TiV2MoN4 in P-3m1, P-3m1 order with 18% unlike pairs
functional: TPSS
remark: doubtful: it includes the strain energy of another functional's geometry
total energy with respect to the P3m1 configuration with 9% unlike-atom pairs: -19.88 meV/atom

WSSe, isolated sheet
functional: PBEsol
nearest-neighbor distance averaged over all atoms: 2.442 Å
thickness between the outermost atoms: 3.241 Å
lattice parameter along the a axis: 3.206 Å
avg. NN distance at the W site (6 neighbors): 2.461 Å

TiTaW2N4 in P2/m, at 2.5 GPa
functional: PBE
lattice parameter along the a axis: 5.310 Å
unit cell dimension b: 3.044 Å
unit-cell edge length c: 5.326 Å
mass density: 13.31 g/cc
nearest-neighbor distance averaged over all atoms: 2.148 Å
avg. NN distance at the W site (6 neighbors): 2.185 Å

Na<sub>2</sub>CdSnSe<sub>4</sub> in C2/m, (010) biaxial strain, ε = -2.25%
functional: PBEsol
longest Se bond length in the first coordination shell: 3.010 Å
out-of-plane strain normal to (010): 1.450 %

AuPdSnBi in P3m1, keeping the AuCuSnBi lattice
functional: PBEsol
c-axis resistivity–mean free path product: 13.58 10⁻¹⁶ Ω m²

Fe<sub>2</sub>Cu<sub>2</sub>InAl in P-6m2
functional: PW91
magnetization M: 0.75 μ_B/atom

Cu<sub>2</sub>TlSe<sub>2</sub>O<sub>10</sub> in C2/m, (001) biaxial strain, ε = -1.5%
functional: PBEsol
lattice parameter along the a axis: 9.315 Å
unit cell dimension b: 5.981 Å
unit-cell edge length c: 8.854 Å
mass density: 4.899 g/cc
nearest-neighbor distance averaged over all atoms: 1.774 Å
minimum first-shell coordination distance d<sub>min</sub> of O: 1.624 Å

hexagonal ZnSe, (0001) biaxial strain, ε = +3%
functional: PBEsol
lattice parameter along the a axis: 4.099 Å
unit-cell edge length c: 6.423 Å
mass density: 5.129 g/cc
nearest-neighbor distance averaged over all atoms: 2.454 Å
minimum first-shell coordination distance d<sub>min</sub> of Zn: 2.454 Å
longest Zn bond length in the first coordination shell: 2.485 Å
experimental value: unstrained ZnSe (wurtzite, P63mc): a = 4 Å (metastable phase), density = 5.28 g/cm³

ordered Ba<sub>0.25</sub>Sr<sub>0.75</sub>F<sub>2</sub> in R-3m, (0001) biaxial strain, ε = -0.5%
functional: PET-MAD-S 1.6+D3(BJ) (machine-learned potential)
cell volume per atom: 16.8 Å3/atom

ordered Ge<sub>1.5</sub>Si<sub>1.5</sub>N<sub>4</sub> in P-6, ε<sub>biax</sub> = +2% in the (0001) plane, all other strains zero
functional: PET-OMAD-S (machine-learned potential)
lowest zone-center optical phonon frequency (negative if imaginary): 134.1 cm-1

Mg<sub>3</sub>CuCl<sub>8</sub>, isolated sheet, both in-plane lattice constants changed by +0.8%
functional: SevenNet-l3i5 (machine-learned potential)
elastic strain energy: 0.671 meV/atom
average in-plane stress (tensile positive): 0.346 N/m

CsMn2P2 in I4/mmm, +0.8% biaxial strain in the (001) plane
functional: LDA
magnetization M: 0.72 μ_B/atom

Na<sub>2</sub>Sn<sub>2</sub>O<sub>3</sub> in R-3m
functional: PBEsol
hole effective mass m<sub>h</sub>* harmonically averaged over directions: 0.232 m_e

Hf<sub>4</sub>CrN<sub>5</sub> in I4/m
functional: PBEsol
cell volume per atom: 10.9 Å3/atom

Zn2InAl3O8 in Cm, +1% uniaxial strain along [100]
functional: PBE
cell volume per atom: 10.9 Å3/atom

1T-NbSe<sub>2</sub> in P-3m1, ε<sub>biax</sub> = -1.5% in the (0001) plane, all other strains zero
functional: PBE+D3(BJ)
lowest zone-center optical phonon frequency (negative if imaginary): 152.8 cm-1

α-Ti in P63/mmc, +2.25% uniaxial strain along [0001], other dimensions held
functional: PBE
lowest zone-center optical phonon frequency (negative if imaginary): 128.8 cm-1

Ca4HfN4 in P-1, -1% biaxial strain in the (100) plane
functional: r2SCAN
lattice parameter along the a axis: 6.127 Å
unit cell dimension b: 6.048 Å
unit-cell edge length c: 9.175 Å
mass density: 4.372 g/cc
nearest-neighbor distance averaged over all atoms: 2.219 Å
minimum first-shell coordination distance d<sub>min</sub> of N: 2.036 Å

Ba<sub>4</sub>AlFeNb<sub>2</sub>O<sub>12</sub> in Amm2
functional: PBE
longest Ba bond length in the first coordination shell: 3.078 Å

BeZn<sub>3</sub>Te<sub>4</sub> in R3m
functional: PBE0
calculated direct band gap: 3.233 eV

Ge<sub>7</sub>C in P3m1
functional: PET-MAD-S 1.6 (machine-learned potential)
cell volume per atom: 20.1 Å3/atom

YTlOSe in Pmm2, (010) biaxial strain, ε = +1.6%
functional: PBEsol
cell volume per atom: 28.2 Å3/atom

Sn<sub>2</sub>Bi<sub>2</sub>Se<sub>5</sub> in Cm
functional: PET-OMat-S (machine-learned potential)
lowest zone-center optical phonon frequency (negative if imaginary): 27.84 cm-1

ScBN<sub>2</sub> in P4/mmm
functional: PET-MAD-S 1.6 (machine-learned potential)
polycrystalline shear modulus in the Voigt-Reuss-Hill approximation: 136.2 GPa
Young's modulus E in the Hill approximation: 336.4 GPa
C11: 463.4 GPa
C12: 43.00 GPa
C13: 130.9 GPa
C33: 364.6 GPa